{"compound": "K₄Cl₃Br", "space_group": "R3̄m, #166", "system": "(0001) biaxial strain, ε = +1%", "method": "r2SCAN", "average volume per atom [Å³/atom]": 32.6}